DFT results

A neutral missing C atom (next to 2 Nb and 4 V) in monoclinic C₅Nb₂TaV₂ (No. 12) (30 atoms per supercell) was studied in r²SCAN, where its N(E) within ~0.4 eV of EF equals 0.456 states/eV per atom.

Within AM05, ZrRhGa (Amm2) is found to have a N(E) within ~0.4 eV of EF of 0.744 states/eV per atom.

Sb substituting for Si in SrNiSi2 (R-3m) (1 in 16) was studied in r2SCAN+SOC, where its N(E) within ~0.4 eV of EF equals 0.309 states/eV per atom.

Ta8Nb (I4/mmm) was studied in r2SCAN+rVV10, where its N(E) within ~0.4 eV of EF equals 1.286 states/eV per atom.

Within HSE, tetragonal AlPd₃ (No. 140) is found to have a N(E) within ~0.4 eV of EF of 0.334 states/eV per atom.

tetragonal Ag₄HfSc (No. 123) was studied in r²SCAN, where its N(E) within ~0.4 eV of EF equals 0.385 states/eV per atom.

Within N12, Rh substituting for Ir in LaIrO4 (P21/c) (1 in 4) is found to have a N(E) within ~0.4 eV of EF of 0.753 states/eV per atom, a net magnetic moment of the simulation cell (spin only) of 0.014 Bohr magnetons and a largest local spin magnetic moment μ_spin of 0.021 Bohr magnetons.

Within LDA (VWN), HfTa3 (P4/mmm) is found to have a N(E) within ~0.4 eV of EF of 1.499 states/eV per atom.